{"compound": "Hf2 Lu1 Zr1", "space_group": "P-6m2, #187", "method": "PBEsol", "lowest optical phonon frequency at Γ (imaginary shown as negative) [1/cm]": 54.35}
{"compound": "FePtGeSi", "space_group": "P21", "method": "PBE", "remark": "doubtful", "lowest optical phonon frequency at Γ (imaginary shown as negative) [1/cm]": 59.98}
{"compound": "WCu5", "space_group": "P6322", "method": "EAM (force field)", "lowest optical phonon frequency at Γ (imaginary shown as negative) [1/cm]": -36.83}
{"compound": "Ge2 Mo3 Si4", "space_group": "C2/m, #12", "method": "PET-OMat-S (machine-learned potential)", "lowest optical phonon frequency at Γ (imaginary shown as negative) [1/cm]": 150.1}
{"compound": "Ga1 In1 Sc4", "space_group": "P-6m2, #187", "method": "MACE-MPA-0 (machine-learned potential)", "lowest optical phonon frequency at Γ (imaginary shown as negative) [1/cm]": 79.98}
{"compound": "Au3 Pd2", "space_group": "C2/m, #12", "method": "PET-OMat-S (machine-learned potential)", "lowest optical phonon frequency at Γ (imaginary shown as negative) [1/cm]": 72.06}
{"compound": "As1 P1 Ta1", "space_group": "C2/m, #12", "method": "PBEsol", "lowest optical phonon frequency at Γ (imaginary shown as negative) [1/cm]": 131.8}
{"compound": "Al1 As2 In2 P1", "space_group": "Cm, #8", "method": "PBE", "lowest optical phonon frequency at Γ (imaginary shown as negative) [1/cm]": 59.15}
{"compound": "Sr2NF", "space_group": "R-3m", "method": "PBE", "lowest optical phonon frequency at Γ (imaginary shown as negative) [1/cm]": 103.6}
{"compound": "Mo1 N2 W1", "space_group": "P3m1, #156", "method": "SevenNet-0 (machine-learned potential)", "lowest optical phonon frequency at Γ (imaginary shown as negative) [1/cm]": 35.18}
{"compound": "Ni2AuAlSb2", "space_group": "R3m", "method": "MACE-MPA-0 (machine-learned potential)", "lowest optical phonon frequency at Γ (imaginary shown as negative) [1/cm]": 58.15}
{"compound": "KYC4", "space_group": "C2/m", "method": "PBE", "lowest optical phonon frequency at Γ (imaginary shown as negative) [1/cm]": 96.90}